Simulation summary

[r²SCAN+U+rVV10 shifted to the HSE06 gap] Cs3AgCo2Br8 [P-3m1]: long-wavelength refractive index = 1.79, clamped-ion dielectric permittivity ε(∞) = 3.21, refractive index n (λ = 589 nm) = 1.84, birefringence Δn at long wavelengths = 0.033, birefringence at a wavelength of 589 nm = 0.035, reciprocal dispersive power = 25
[HSE06] C₁₃H₁₀N₄O [No. 2]: calculated lowest direct bandgap = 4.10 eV, calculated band gap with SOC = 4.03 eV
[r²SCAN] ScCoZn₂ intermetallic [No. 63]: largest sphere-integrated spin magnetisation = 1.21 Bohr magnetons
[r²SCAN] FePd2Ag [P4/mmm]: saturation magnetic polarisation J_s = 0.75 T, P(E_F) = -44 %
[r²SCAN+rVV10] RbNaAl2Br8 [R-3]: magnitude of the Na quadrupole coupling constant = 0.207 MHz, highest NQR transition frequency for Na = 0.104 MHz, V_zz(Al) = -0.16 ×10²¹ V/m², electric field gradient asymmetry η at the aluminum nucleus = 0.00, magnitude of the Al quadrupole coupling constant = 0.566 MHz, highest NQR transition frequency for Al = 0.170 MHz
[r²SCAN+rVV10] CaZnSb₂ (calcium zinc antimonide) [No. 62], Mössbauer hyperfine parameters of 121Sb: mean IS (vs. InSb) = -0.28 mm/s
[r²SCAN] ordered YCu₂Ga₁.₅Al₀.₅ [No. 115]: absorptive part of the interband relative permittivity at 3 eV = 10, absorptive part of the interband relative permittivity at 5 eV = 8.6
[r²SCAN] HfCu₈Au₃ intermetallic [No. 160]: Hf 5d orbital occupancy per atom = 3.2, Hf 5d-band center vs. E_F (occupied states) = -3.18 eV, Cu 3d orbital occupancy per atom = 9.8, Cu 3d-band center vs. E_F (occupied states) = -3.09 eV, Au 5d orbital occupancy per atom = 9.7, Au 5d-band center vs. E_F (occupied states) = -4.82 eV
[r²SCAN] FeNiRhIr intermetallic [No. 25]: compression modulus = 244 GPa
[r²SCAN] Y₂MgPd₉ intermetallic [No. 123]: DOS at E_F = 0.73 per eV per atom
[r²SCAN+rVV10] Y₂GeBr₂ [No. 164]: cell volume per atom = 28.8 Å³/atom
[r²SCAN shifted to the HSE06 gap+SOC] UTiO5 [C2/c]: refractive index n at 589 nm for polarisation normal to (100) = 2.36, b-axis refractive index at 589 nm = 2.45, refractive index n in the crystallographic c direction at λ = 589 nm = 2.51